First-principles data

r²SCAN+rVV10//rev-vdW-DF2 run on surface decomposition of CNH2* to CNH* + H* on the Si termination of CoSi2(111) (remark: the same calculation in rev-vdW-DF2 missed its lab check) finished: intrinsic activation energy of the surface step, from the adsorbed reactant = 1.25 eV